First-principles data

YSc<sub>3</sub>Al<sub>2</sub>N<sub>6</sub> [P2/m] by HSE06 => calculated maximum gap around the Fermi energy 1.385 eV, calculated energy separation between the highest filled and lowest empty states 1.385 eV
Ga<sub>3</sub>NP<sub>2</sub> [Imm2] by AK13 => calculated maximum gap around the Fermi energy 1.230 eV, calculated energy separation between the highest filled and lowest empty states 1.230 eV
In13ReSe14 [R3, No. 146] by HSE06 => calculated maximum gap around the Fermi energy 1.142 eV, calculated energy separation between the highest filled and lowest empty states 1.142 eV
CdSiN<sub>2</sub> [Pna2<sub>1</sub>], substitutional carbon impurity at the nitrogen site (site 2 of 2), 1-in-16 replacement by HSE06 (remark: doubtful) => calculated maximum gap around the Fermi energy 1.194 eV